[PBEsol on HSE06 geometries] wurtzite AlN (space group P63mc), vacancy of Al, charge -2, spin 1/2, about Cs symmetry, nucleus: Al with 4 N at 1.87 to 1.90 Å, 1.87 Å from the atom with the most spin, mean of 2 alike: ²⁷Al quadrupolar coupling constant = 3.76 MHz, local spin population from Voronoi analysis = 0.002 electrons
[DD-PBE0 on HSE06 geometries] corundum (aluminum oxide), W interstitial defect, charge +1, spin 1/2, about Ci symmetry, nucleus: Al with 6 O at 1.83 to 2.01 Å, 2.86 Å from the atom with the most spin, mean of 2 alike (remark: the sign means little, as η is near 1): ²⁷Al quadrupolar coupling constant = -2.99 MHz